DFT results

HSE06 on r²SCAN geometries run on amorphous-phase InGaZnO4, O atom (bonded to 2 In and 2 Zn; 3.66 Å from the defect) at interstitial H (charge +1; as a hydroxyl; nearest metals Zn at 2.3 Å, Zn at 2.3 Å, Zn at 2.6 Å, Zn at 2.6 Å and In at 2.8 Å) (remark: such values missed their lab check; a learned potential made the glass) finished: ¹⁷O C_Q = 2.17 MHz